A sheet of CuTeSeCl (P21/c) (2 layers) was studied in r²SCAN+D3(BJ), where its m_h* (harmonic average over directions) equals 1.272 mₑ.
Within rVV10, a two-dimensional (2D) nanosheet of In2SeS (P63mc, hexagonal) (2 layers thick) is found to have a m_h* (harmonic average over directions) of 2.694 mₑ.
A two-dimensional (2D) nanosheet of TaNaOCl4 (C2/m, monoclinic) (layer count 1) was studied in optB88-vdW (remark: doubtful), where its m_h* (harmonic average over directions) equals 1.945 mₑ.
Within LMBJ, Ga3In2P4As (Imm2, orthorhombic) is found to have a m_h* (harmonic average over directions) of 0.271 mₑ.
SrCaAuP (Cm) was studied in r2SCAN (remark: doubtful), where its m_h* (harmonic average over directions) equals 1.657 mₑ.
A two-dimensional (2D) nanosheet of Bi2Te3 (R3m, rhombohedral) (3 layers thick) was studied in LDA, where its m_h* (harmonic average over directions) equals 0.209 mₑ.
Within r²SCAN+D3(BJ), CaMgP2Te5Se (P1) (remark: doubtful) is found to have a m_h* (harmonic average over directions) of 0.861 mₑ.
Within sX-LDA, NbRbI4Cl2 (P-1, triclinic) is found to have a m_h* (harmonic average over directions) of 0.514 mₑ.
Al2GaIn7P6As4 (C2, monoclinic) was studied in r²SCAN+D3(BJ), where its m_h* (harmonic average over directions) equals 0.194 mₑ.
Within PBEsol, ZnMgSiGeP4 (I-4, tetragonal) is found to have a m_h* (harmonic average over directions) of 0.323 mₑ, a Hill-averaged shear modulus G_H of 39.73 GPa, a VRH-averaged elastic modulus E of 102.2 GPa, a single-crystal elastic constant C11 of 117.7 GPa, a single-crystal elastic constant C12 of 58.72 GPa and a single-crystal elastic constant C13 of 63.13 GPa.
Sn2SiSeS3 (Cm, monoclinic) was studied in HSE06, where its m_h* (harmonic average over directions) equals 0.296 mₑ.
Within r²SCAN+D3(BJ), K2HOCl (P21/m, monoclinic) (remark: doubtful) is found to have a m_h* (harmonic average over directions) of 3.503 mₑ.